First-principles data

r²SCAN on r²SCAN+rVV10 geometries predicts that a surface Mo atom (bonded to O and 10 Mo, and to Zn of the adsorbate; 1.2 Å below the adsorbate-free surface's top heavy atom; one of 2 alike) beside reacted ZnEt2 (split into C2H5Zn (on Mo) and C2H5 (on Mo)) on Mo(110)-(2×1) with 0.5 ML of O in threefold hollow sites (coverage 0.89 per nm²) (remark: other products may be lower) has a ground-state QTAIM charge of Mo of 0.32 e, a q_Bader(Mo) with the core hole (hole charge included) of -0.12 e and a highest minus lowest initial-state Mo 3d5/2 core-level shift (CLS) among like atoms of 0.10 eV.
r2SCAN predicts that Mo diffusion by exchange with a vacancy in TiRu (Pm-3m, cubic) (on Ti's site, paired with a vacancy of Ti) has a Bader charge of Mo in the lowest-energy configuration of 0.62 e, a m_Mo, lowest-energy state of 0.0 Bohr magnetons, a ground-state relaxation volume of -6.0 Å^3, a shortest Mo-Ru distance in the lowest-energy state of 2.59 Å and a shortest Mo-Ti distance in the lowest-energy state of 3.07 Å.
r2SCAN gives Mo migration by the vacancy mechanism in TaN (P-6m2) (on Ta's site, paired with a vacancy of Ta) a q_Bader(Mo) at the transition state of 1.25 e, a μ(Mo) at the transition state of 0.76 Bohr magnetons, a transition-state relaxation volume of -0.9 Å^3 and a minimum Mo-N distance at the transition state of 1.92 Å.
r²SCAN on r²SCAN+rVV10 geometries gives a Mo atom (in ClMoO2; bonded to 2 O and Cl, and to 2 N of the surface) of the adsorbed product of the step N-H* + MoO2Cl2 → N-MoO2Cl* + HCl on NH2/H-terminated GaN(10-10) (one NH2 on each top-layer Ga, one H on each top-layer N) (coverage 1.01 per nm²) (remark: the product may have lower forms; less sure, as electrons probably drifted into a level that the hole pulls down) a q_Bader(Mo) with the core hole (hole charge included) of 2.17 e and a number of electrons gained by the adsorbate on core-hole formation from Bader analysis, which overestimates the charge transfer of 0.62.
r²SCAN on r²SCAN+rVV10 geometries gives a Mo atom (in ClMoO2; bonded to 2 O and Cl, and to O of the surface) of the adsorbed product of the step O-SiMe3* + MoO2Cl2 → O-MoO2Cl* + SiMe3Cl (earlier: SiMe3(NMe2) binds at O-H and loses NMe2 as HNMe2) on OH-terminated α-cristobalite SiO2(101) bearing 4.9 single Si–OH groups per square nanometer (coverage 0.61 per nm²) (remark: the product may have lower forms) a ground-state QTAIM charge of Mo of 2.59 e.
r²SCAN on r²SCAN+rVV10 geometries gives a Mo atom (bonded to 2 O and 2 Cl, and to 2 Ru and Al of the surface) of intact adsorbed MoO2Cl2 on pristine RuAl(110) (coverage 1.00 per nm²) (remark: partly dissociated, with a bond stretched by over 18%; at best metastable, as a reacted form is lower) a ground-state QTAIM charge of Mo of 1.77 e, a q_Bader(Mo) with the core hole (hole charge included) of 1.35 e and a number of electrons gained by the adsorbate on core-hole formation from Bader analysis, which overestimates the charge transfer of 1.18.
r2SCAN gives Mo interstitial in hydrogenated amorphous silicon carbonitride (a-SiCN:H, 39 at.% H) (charge +1, mean over cells' lowest sites) (remark: the glass is a bond-switching model) an atoms-in-molecules (AIM) charge on Mo of 1.00 e and a spin moment of the whole cell (N↑ − N↓) of 1.5 Bohr magnetons.
r2SCAN gives a Mo atom (bonded to 10 Mo at 2.57 to 3.19 Å and 1 Hf at 3.52 Å; in the electrode's outer plane) in a stack of Mo(110)–monoclinic HfO2(010)–Mo(110) junction with O added at an areal density of 5.6 nm⁻² (remark: one small model of the interface) a ground-state QTAIM charge of Mo of 0.01 e.